Computed values

At the DFT-PBEsol level, PbSbS$_{2}$Br [C2/m] (-1% uniaxial strain along [100]) shows a first-shell Pb bond distance (max.) of 2.978 Å and a ⟨ε$_{⊥}$⟩ of 0.314 %.
According to DFT-PBEsol, Pb$_{2}$SnS$_{2}$Se [Imm2] (-1% uniaxial strain along [100]) has a first-shell Pb bond distance (max.) of 3.048 Å and a ⟨ε$_{⊥}$⟩ of 0.328 %.